Calculated properties

| Crystal | Symmetry | Case | Functional | Result |
|---|---|---|---|---|
| magnesium silver antimonide | No. 62 | antimony-121 Mössbauer spectra | r2SCAN | isomer shift against InSb (Sb) 0.87 mm/s; quadrupole coupling (Sb) -6.51 mm/s; field gradient Vzz (Sb) 14.8 ×10²¹ V/m²; field gradient's asymmetry (Sb) 0.64 |
| BiGe2La6Te3 | No. 12 | - | r2SCAN+rVV10 | field gradient Vzz (Ge) 1.17 ×10²¹ V/m²; field gradient's asymmetry (Ge) 0.17; quadrupole coupling size (Ge) 5.57 MHz; highest NQR line (Ge) 0.926 MHz; field gradient Vzz (Bi) 5.84 ×10²¹ V/m²; field gradient's asymmetry (Bi) 0.29 |
| AgGa6In12 | No. 148 | - | r2SCAN | states at the Fermi level per eV per atom of its element (Ag 4d) 0.039; states at the Fermi level per eV per atom of its element (In 5s) 0.10; states at the Fermi level per eV per atom of its element (In 5p) 0.29; states at the Fermi level per eV per atom of its element (Ga 4s) 0.092; states at the Fermi level per eV per atom of its element (Ga 4p) 0.31 |
| AlSSi | No. 166 | - | r2SCAN+rVV10 | electron mass (in the ab plane) 0.55 m_e; electron mass (along c) 0.76 m_e |
| ordered Ag3In0.2Al0.8 | No. 123 | - | r2SCAN | mean Bader charge (Ag) -0.30 e; mean Bader charge (In) 0.44 e; mean Bader charge (Al) 1.01 e |
| C12H8Br2O4S2 | No. 15 | - | HSE06 | calculated least direct gap 3.12 eV; calculated band gap with spin-orbit coupling 2.74 eV |
| N2NiRa2 | No. 139 | - | r2SCAN | volume 23 Å³ per atom |
| CuNb5Rh6 | No. 71 | - | r2SCAN | resistivity times mean free path along worst axis 26.7 ×10⁻¹⁶ Ω m² |
| Na2PrSe4Sm | No. 10 | - | r2SCAN+rVV10 | nearest neighbours (Sm–Se) 2.93 Å; nearest neighbours (Pr–Se) 2.97 Å; nearest neighbours (Na–Se) 3.01 Å |
| Sn2Ta3V3 | No. 155 | - | r2SCAN | net magnetic moment 0.0 μB per atom |
| PbSeO4 | P21/c | - | r2SCAN with spin–orbit coupling | valence spin splitting 0.00 meV; valence spin splitting coefficient α 0.00 eV Å; conduction spin splitting 0.00 meV; conduction spin splitting coefficient α 0.00 eV Å |
| Al3Ir2NiTi2Zr | No. 38 | - | r2SCAN | mean Bader basin volume (Zr) 13.0 Å³; mean Bader basin volume (Ti) 10.0 Å³; mean Bader basin volume (Ni) 24.4 Å³; mean Bader basin volume (Ir) 27.8 Å³; mean Bader basin volume (Al) 8.6 Å³ |
| Ga3IrSc3Si2 | No. 189 | - | r2SCAN | interband ε2 (3 eV) 21; interband ε2 (5 eV) 11 |
| Al3Ca2Pd | No. 194 | - | r2SCAN | interband ε2 (0.5 eV) 33; interband ε2 (0.75 eV) 46; interband ε2 (1 eV) 31; interband ε2 (1.25 eV) 29; interband ε2 (1.5 eV) 27; interband ε2 (2 eV) 17 |
| GeIrSn2Sr | No. 107 | - | r2SCAN | mean Bader charge (Sr) 1.41 e; mean Bader charge (Ir) -1.41 e; mean Bader charge (Sn) 0.19 e; mean Bader charge (Ge) -0.40 e |
| AgF6Fr2Pb | No. 225 | - | r2SCAN | nearest neighbours (Ag–F) 2.32 Å; nearest neighbours (Pb–F) 2.32 Å; nearest neighbours (Fr–F) 3.28 Å |